Simulation summary

compound & system & functional & remark & intrinsic coercive field from the path's steepest slope (forward) [MV/cm] & intrinsic coercive field from the path's steepest slope (backward) [MV/cm] \\
\hline
polar orthorhombic (Pca21) ZrO2 with Ge on 6.25% of the cation sites & (001) film at 0% biaxial strain, one quasi-random Zr30Ge2O64 cell, uniform polarization reversal with oxygen crossing the cation planes, through Pbcm & GGA-PBEsol & the same calculation in r2SCAN+rVV10 missed its lab check; real films switch at far lower fields & 17.2 & 17.2 \\